Relaxed structures from a DFT study of the aqueous cleavage of the Hf-N bond of HfF3-NH2 (a cluster model of the oxidised surface of a nitride of Hf) by OH⁻; 3 further explicit waters, hydrolysis

They can include metastable forms and fragments. Learned potentials proposed many of the starting structures.

The reactants' complex (3 F, 9 H, 1 Hf, 1 N and 4 O atoms, charge -1, singlet), relaxed in B3LYP-D4 in a continuum of water:
18
pbc="F F F"
F 0.312 -1.536 -0.736
Hf -0.94 0.036 -0.519
F -2.003 1.743 -0.748
F -2.411 -0.965 -1.502
N -0.231 0.503 -2.776
O 2.465 0.028 1.802
O -1.644 -0.485 1.333
O 0.672 1.145 0.157
O 0.336 -1.307 3.091
H 1.84 0.457 1.151
H -0.851 1.164 -3.253
H -0.206 -0.341 -3.354
H -2.47 -0.968 1.477
H -0.395 -1.033 2.487
H 3.02 -0.559 1.267
H 0.664 2.108 0.247
H 0.709 0.908 -2.815
H 1.134 -0.897 2.691

The products' complex (3 F, 9 H, 1 Hf, 1 N and 4 O atoms, charge -1, singlet), relaxed in B3LYP-D4 in a continuum of water:
18
pbc="F F F"
F 0.583 0.635 -3.226
Hf 0.965 0.72 -1.212
F 1.638 2.63 -1.507
F -0.94 1.424 -0.9
N -1.268 0.422 2.025
O 0.256 -1.258 -1.031
O -1.919 -1.777 0.376
O 2.922 0.071 -1.415
O 1.12 0.896 0.889
H -0.287 0.639 1.654
H -1.236 0.192 3.023
H -1.116 -1.611 -0.207
H 0.406 -1.9 -1.738
H -2.686 -1.622 -0.196
H -1.64 -0.391 1.481
H 3.183 -0.845 -1.247
H 1.897 0.541 1.343
H -1.878 1.234 1.888
